Simulation summary

According to optB86b-vdW, BaCu$_2$Al in R-3m ([0001] axis strained uniaxially by +1.5%) has a DOS near E$_F$ (about ±0.2 eV) of 0.519 states/eV per atom and an avg. Fermi velocity v$_F$ of 5.725 10⁵ m/s.
At the HSE06 level, D022 vanadium trialuminide (remark: without LO-TO splitting) shows a highest Γ-point phonon frequency of 400 1/cm.